Calculated properties

C11b Ti₂Pd (101) (8.8 Å film) was studied in HSE06 (remark: doubtful: it includes the strain energy of another functional's geometry), where its surface energy equals 2.24 J m-2.
Substitutional O on the S site (site 1 of 3) in S3 Se1 Si2 (space group Cm) (6.67% O) was studied in HSE06+D3, where its unit-cell parameter a equals 11.82 Å, its lattice parameter b equals 5.553 Å, its unit cell dimension c equals 5.623 Å, its average bond length at the dopant site (2 nearest neighbors) equals 1.661 Å and its change in cell volume per atom equals -0.513 %.
BiSbV2O8 (space group Pnc2) was studied in PBEsol (remark: doubtful: two programs disagree under PBEsol), where its average electron effective mass equals 1.95 m_e.
A neutral Pb vacancy (site 3 of 7) in Pb7SSe4Te2 (space group I4mm) (28-atom cell, from the pure elements) was studied in r2SCAN, where its E_form equals 1.70 eV.
Bi substituting for Se (next to 3 Ta) in TaMoS3Se (space group P3m1) (1 in 6) was studied in PBEsol+DMFT, where its largest local d moment surviving at long times in the paramagnet equals 0.028 Bohr magnetons and its maximum instantaneous local moment of a d shell equals 1.745 Bohr magnetons.
Substitutional Pt on the Ir site in Ir1 Si3 U1 (space group I4mm) (1 in 5) was studied in r2SCAN, where its density of electronic states g(E) within roughly 0.4 eV on either side of the Fermi level equals 0.562 states/eV per atom, its spin polarization near EF equals 48.58 %, its total spin moment per cell equals 13.54 Bohr magnetons and its largest local spin magnetic moment μ_spin equals 2.413 Bohr magnetons.
Within HSE06, Ag3 Au1 O6 (space group P1) is found to have a mass per unit volume of 7.965 g cm⁻³, an avg. NN distance rNN of 1.962 Å, a unit-cell parameter a of 3.843 Å, a lattice parameter b of 5.544 Å, a unit cell dimension c of 6.670 Å and an average nearest-neighbor distance around Ag (CN = 4) of 2.006 Å.
Within AM05, Cu1 Se2 Y1 (112̄0) (space group P3m1) (8.1 Å film) is found to have an electron affinity of 3.02 eV.
Within SevenNet-l3i5 (machine-learned potential), Al4 Co1 Pt1 Rh1 (space group C2/m) is found to have a mean atomic volume of 14.4 Å3/atom.
Nb4 Ru5 Zn1 (101) (space group P4/mmm) (12.3 Å film) was studied in PBEsol, where its workfunction equals 4.05 eV.
Within MACE-MPA-0 (machine-learned potential), substitutional Cd on the Zn site (site 3 of 3) in Al1 Zn7 (space group P6̄m2) (1 in 21) is found to have a substitutional energy of 0.34 eV.
Ga4Al2N3As2P (space group R3) was studied in SevenNet-l3i5 (machine-learned potential), where its ΔEf equals -0.31 eV atom⁻¹.